Calculations on monoclinic (P21/c) HfO2 with Y on 6.25% of the cation sites and compensating vacancies on 1.56% of the O sites, with the dopants filling adjacent cation planes in turn, normal to the polar phase's b axis (stress-free, Hf30Y2O63 cell) with r2SCAN+rVV10 yield a mean Born dynamical charge of Y of 3.90 e, a mean Born dynamical charge of Hf of 5.10 e and a mean Born dynamical charge of O of -2.55 e.